Crystal & Space group & System & Theory & Remark & Result \\
\hline
RbLiSnCl6 & P312 & at 1 GPa & BLYP & - & mean electronic relative permittivity 2.740; long-wavelength refractive index (mean over directions) 1.655; birefringence (extraordinary less ordinary index) -0.077 \\
ordered Ge$_{0.5}$Si$_{0.5}$O$_2$ & #65 & at a pressure of 6 GPa & GLLB-SC & - & calculated band gap 5.84 eV \\
AgSnGaF$_6$ & #143 & -3% (0001) biaxial strain & r2SCAN & without LO-TO splitting & top optical phonon 544 cm-1 \\
NaHCl$_2$ & #58 & - & r²SCAN+D3(BJ)-ATM & - & volume 20.2 Å³/atom \\
CoPd$_3$Si$_8$ & #221 & - & AM05 & - & energy of formation -0.39 eV/atom \\
RbClF & I4/mmm & - & PBEsol & - & energy of formation -1.88 eV/atom \\
NaRa2O6Cl & Fm-3m & - & PET-MAD-S 1.6 (machine-learned potential) & - & lowest optical phonon at the zone centre (negative if imaginary) 100.5 cm⁻¹ \\
InAl3Bi4 & Cm & - & r2SCAN & - & density 6.345 g/cm³; mean distance to the nearest neighbour 2.771 Å; lattice constant a 15.15 Å; lattice constant b 4.573 Å; lattice constant c 7.914 Å; β of the conventional cell 100.1 ° \\
MgCuAgSiSe4 & I-4 & - & HSE06 & - & energy of formation -0.65 eV/atom \\
BaIn$_2$O$_2$ & #141 & - & r2SCAN & - & volume 23.5 Å³/atom \\
ZrCuGe$_2$ & #129 & - & rev-vdW-DF2 & - & energy of formation -0.48 eV/atom \\
CaIrSn & P4/nmm & +3% biaxial strain in the (001) plane, other dimensions held & HSE06 & - & density of states within about 0.2 eV of the Fermi level 0.386 states/eV per atom; energy relative to the unstrained cell 25.17 meV/atom; mean in-plane stress, positive in tension 5.423 GPa \\
HfCo$_2$Ag & #123 & - & BEEF-vdW & - & net moment 0.21 μB/atom \\
ZnSc$_2$O$_4$ & #227 & - & v2-sregTM & - & hole mass (harmonic mean over directions) 0.962 m_e \\
Cu2GaBS4 & I-4 & +4.5% uniaxial strain along [100] & r2SCAN & - & volume 16.5 Å³/atom \\
SrPt$_3$Al$_2$ & #191 & - & PBEsol & - & energy of formation -1.01 eV/atom \\
ordered In$_{0.25}$Al$_{0.5}$Ga$_{0.25}$As$_{0.5}$Sb$_{0.5}$ & #6 & -0.75% (010) biaxial strain & HSE06 & - & calculated band gap 0.76 eV \\
Cs3F2Br & P-3m1 & - & PBEsol & - & lowest optical phonon at the zone centre (negative if imaginary) 37.52 cm⁻¹; mean electronic relative permittivity 2.614; long-wavelength refractive index (mean over directions) 1.617; birefringence (extraordinary less ordinary index) 0.017 \\
Ga$_2$AlP$_2$As & #156 & +1.2% (0001) biaxial strain & PBEsol & - & volume 21.4 Å³/atom \\
BaPtZn2 & R-3m & - & HSE06 & - & density of states within about 0.2 eV of the Fermi level 0.483 states/eV per atom; mean Fermi velocity 5.584 10⁵ m/s; shear modulus (Hill average) 16.81 GPa; Young's modulus (Hill average) 45.84 GPa; elastic constant C11 122.5 GPa; elastic constant C12 59.42 GPa \\
Co$_6$ZnGaPb$_4$ & #191 & - & GAM & doubtful & net moment 0.71 μB/atom \\
Al$_7$N$_2$P$_5$ & #160 & in the Ga$_7$N$_2$P$_5$ lattice & HISS & - & calculated band gap 1.52 eV \\
Zr$_3$Ta$_2$AlC$_2$ & #156 & - & r2SCAN & - & lattice constant a 3.193 Å; lattice constant c 15.03 Å; density 8.593 g/cm³; mean distance to the nearest neighbour 2.431 Å \\
ordered CdS$_{0.25}$Se$_{0.25}$Te$_{0.5}$ & #160 & -0.5% (0001) biaxial strain & HSE06 & - & calculated smallest direct gap 0.891 eV; energy relative to the unstrained cell 0.388 meV/atom; mean in-plane stress, positive in tension -0.402 GPa \\
Li2O & Fm-3m & +1% uniaxial strain along [001], other dimensions held & WC & - & energy relative to the unstrained cell 0.455 meV/atom; uniaxial stress, positive in tension 1.985 GPa \\
dicalcium silicate & #11 & - & r²SCAN+D3(BJ)-ATM & doubtful & hole mass (harmonic mean over directions) 2.911 m_e \\
fluorite-type chromium dioxide & - & - & rSCAN & - & largest spin moment on one atom 2.142 μB \\
B$_4$NP$_2$As & #6 & - & PET-MAD-S 1.6 (machine-learned potential) & - & shear modulus (Hill average) 98.89 GPa; Young's modulus (Hill average) 250.5 GPa; Poisson's ratio (Hill average) 0.267; Vickers hardness (empirical estimate) 14.93 GPa; longitudinal speed of sound in a polycrystal 9.053 km/s; transverse speed of sound in a polycrystal 5.108 km/s \\
TlCuAgInCl$_6$ & #146 & - & HSE06 & - & calculated band gap 3.06 eV \\
W$_2$IrNi & #47 & in the W$_2$IrPt lattice & r²SCAN+rVV10 & - & density of states within about 0.2 eV of the Fermi level 0.729 states/eV per atom; mean Fermi velocity 3.648 10⁵ m/s \\
ordered BaSn$_{0.5}$Ge$_{0.5}$ & #38 & - & HSEsol & - & volume 35.2 Å³/atom \\
Cd$_3$Pt$_4$In & #139 & - & PET-OMAD-S (machine-learned potential) & without LO-TO splitting & top optical phonon 181 cm-1 \\